LDA run on tetragonal Y2CaO2(100) surface [I4/mmm], 5.8 Å thick (remark: doubtful: it includes the strain energy of another functional's geometry) finished: surface energy = 0.9 J/m2
HSE06 run on InGaAs2 [Pmc21], neutral Ga vacancy, 32-atom cell, from the pure elements (remark: doubtful: it includes the strain energy of another functional's geometry) finished: formation energy = 4.2 eV
r²SCAN run on 2H-MoTe2, Pb substitutional on Mo, sublattice concentration 1/8 finished: theoretical gap between filled and empty levels = 0.000 eV
HSE06 run on monoclinic Sn3Au8Ba3 [C2/m] finished: density of states within about 0.4 eV of the Fermi level = 0.361 states/eV per atom